- am-InGaZnO₄, H atom (neighbours Ga at 1.69 Å (which has 4 O), In at 2.21 Å (5 O); nearest O at 2.42 and 2.55 Å) at an O vacancy holding two H (charge +2; as one H on metal and a hydroxyl; the missing O was bonded to 1 In and 2 Ga; nearest metals Ga at 1.9 Å, Ga at 2.1 Å, In at 2.3 Å, Zn at 2.9 Å and Zn at 3.1 Å): HSE06 on r²SCAN geometries (remark: such values missed their lab check, which had only other elements; a learned potential made the glass; includes a lasting rearrangement of the glass) ²H C_Q 0.057 MHz, quadrupolar asymmetry parameter η_Q 0.21